* dehydrated a-SiO2 (strained, exposed Si sites, 1.4 free OH nm⁻²), C atom (bonded to 3 H and N; one of 2 alike) of intact adsorbed HNMe2, coverage = 0.69/nm2: r²SCAN+rVV10 (remark: one small patch, and a learned potential made the glass; the surface is metastable, as it has a lower form) C–H bond length 1.09 Å, C–N bond length 1.49 Å, perpendicular height above the outermost heavy atom of the adsorbate-free substrate 0.8 Å